formula  space group  case  theory  remark  cell volume per atom [Å³ per atom]
ZrRhPdCu intermetallic  Pmmm  -  PET-OMat-S (machine-learned potential)  -  15.4
PbWF6  P312  -  PBEsol  -  17.2
beryllium lead sulfide (BePbS2)  C2/m  -  r2SCAN  doubtful: it relaxed to a cell whose proportions differ from the given one's by over 8%  22.9
Ti2Al intermetallic  I4/mmm  -  revTPSS  -  16.3
tantalum aluminum boride (Ta3AlB8)  P6/mmm  -  PET-OMAD-S (machine-learned potential)  -  8.9
Ba2CuZn intermetallic  R3m  pressurized to 1.5 GPa  r2SCAN+D3(BJ)  -  33.6
hafnium tin sulfide (Hf2Sn3S10)  P-3m1  -  r2SCAN+D3(BJ)  -  22.7
Lu3GaC  Pm-3m  -  PET-OMat-S (machine-learned potential)  -  21.0